Computed values

Compound; Symmetry; Case; Theory; Remark; Result
PuRh2; Fd-3m; -; PBEsol+SOC; -; "DOS within ~0.4 eV of EF 2.000 states/eV per atom; maximum spin magnetic moment on a single atom 4.508 Bohr magnetons; max. abs. orbital moment on a single atom 2.520 Bohr magnetons"
Rb2Ag2GeS4; C2/c; Cd atom occupying an Ag lattice site (site 1 of 2), 1 in 8; optPBE-vdW; -; "calculated largest energy gap near the Fermi level 1.233 eV; calculated electronic gap between occupied and empty levels 0.000 eV"
ordered IrRhZnAl0.25In0.75; P-43m; -; r²SCAN; -; "density ρ 12.87 g/cc; mean nearest-neighbor separation 2.647 Å; unit-cell parameter a 6.162 Å; mean Al–neighbor distance (8 nearest neighbors) 2.709 Å; mean In–neighbor distance (8 nearest neighbors) 2.682 Å"
Sc2Ga2GeO8; C2/m; neutral interstitial Sc, 26-atom cell; r²SCAN; -; "net spin magnetisation per cell 1 Bohr magnetons; maximum spin magnetic moment on a single atom 0.178 Bohr magnetons"
PdPtSn; P-62m; -; OFR2; doubtful; DOS within ~0.4 eV of EF 0.284 states/eV per atom
MgZrN2; I41/amd; (110) surface, 11.0 Å film; r2SCAN+rVV10; -; calculated lowest direct band-gap energy E_dir 1.206 eV
CoI2O6 (001) surface; P21; 9.3 Å film; HSE12; -; maximum spin magnetic moment on a single atom 2.705 Bohr magnetons
L12 MnPt3; Pm-3m; Fe atom occupying a Mn lattice site, 1 in 8; PBEsol; doubtful; DOS within ~0.4 eV of EF 0.796 states/eV per atom
Hf12TiAl3; P4/mmm; -; PBEsol; -; DOS within ~0.4 eV of EF 0.983 states/eV per atom
Cu5P2 (010) surface; Ibam; 11.1 Å film; PBEsol; -; DOS within ~0.2 eV of EF 0.309 states/eV per atom
MgLu2TiO6; P21/c; (010) surface, 5.5 Å film; r²SCAN; -; CBM depth below vacuum 2.29 eV
Mo12Ir2PtAl; Pmm2; neutral H interstitial, 32-atom cell, from the pure elements; HSE06; doubtful: it includes the strain energy of another functional's geometry; defect formation enthalpy ΔHf 0.25 eV
Pd3Se4; C2/m; -; SCAN; doubtful: it includes the strain energy of another functional's geometry; E_f -0.31 eV/atom
ordered Sn0.2Ge0.4Si0.4 (110) surface; C2/m; 8.0 Å film, hydrogen-capped; r²SCAN; -; surface energy referenced to the bulk and molecular H2 0.327 J m⁻²
Yb3Pd4; R-3; Ta atom occupying an Yb lattice site, 1 in 12; r2SCAN+rVV10; -; DOS within ~0.4 eV of EF 6.137 states/eV per atom
Ba6Ag5Ga; C2/m; neutral vacant Ba site (14-fold site), 24-atom cell; vdW-DF3-opt2; doubtful: the cell, or its vacuum, may be too small for this result; DOS within ~0.4 eV of EF 0.765 states/eV per atom
Ga2AlPAs2; C2; Ge atom occupying a Ga lattice site (next to 3 As and 1 P), 1 in 12; r²SCAN; -; "unit-cell parameter a 5.626 Å; b-axis length 16.75 Å; c lattice constant 5.616 Å; mean dopant-site bond length (CN = 4) 2.462 Å; change in cell volume per atom 0.559 %"
CsLiCdTe2; I-4m2; K atom occupying a Cs lattice site, 1 in 9; LDA; doubtful: it includes the strain energy of another functional's geometry; substitution energy 0.47 eV
Fe2PdAl2B2 (100) surface; Cmmm; 4.3 Å film; HISS; -; E_vac − EF 4.43 eV
La2Hf2O5Se2; I4/mmm; -; PBEsol; -; Debye temperature ΘD from the average sound velocity 344.7 K
YScCS (11-20) surface; R3m; 3.6 Å film; EV93; -; E_vac − E_VBM 3.15 eV
ordered PbSnSe0.5Te1.5; R3m; -; PBEsol; -; E_f -0.37 eV/atom
ZrTiGe; P-62m; -; AM05; doubtful: it includes the strain energy of another functional's geometry; E_f -0.57 eV/atom
Zr3Pt; Pm-3n; -; r²SCAN; -; volume 20.1 Å³ per atom
In3NAsSb; Imm2; Al atom occupying an In lattice site (site 1 of 3), 1 in 15; AM05; -; DOS within ~0.4 eV of EF 0.211 states/eV per atom
orthorhombic BeSiN2; Pna21; Pt substituting for Be, 1 in 8; r2SCAN+D3(BJ)-ATM; -; substitution energy 7.87 eV
ordered MgS0.8Se0.2; I4/mmm; -; SG4; -; "hole effective mass (harmonic mean over directions) 0.456 m_0; GH 53.10 GPa; isotropic Young's modulus in the Voigt–Reuss–Hill (VRH) scheme 129.4 GPa; C11 146.5 GPa; C12 43.91 GPa"
Ag6SnSb; P4/mmm; neutral vacant Sb site, 32-atom cell; revTPSS; -; DOS within ~0.4 eV of EF 0.302 states/eV per atom
Cs3RbBa4As2Sb2; I4mm; -; r²SCAN; doubtful: two programs disagree under PBEsol; hole effective mass (harmonic mean over directions) 1.212 m_0
Rb2NiSb2; Cmcm; -; SevenNet-0 (machine-learned potential); -; "GH 9.00 GPa; isotropic Young's modulus in the Voigt–Reuss–Hill (VRH) scheme 23.66 GPa; Poisson's ratio (Hill) 0.315; longitudinal wave velocity of the polycrystalline aggregate 2.660 km s⁻¹; transverse acoustic velocity vT in polycrystalline form 1.382 km s⁻¹; Debye temperature ΘD from the average sound velocity 143.0 K"
ordered In0.125Ga0.875P0.25As0.75; Cmm2; neutral interstitial Ga, 32-atom cell; HLE17; -; calculated electronic gap between occupied and empty levels 0.000 eV
SrCa2Te3 (001) surface; Immm; 13.6 Å film; HSE12+SOC; -; CBM depth below vacuum 2.64 eV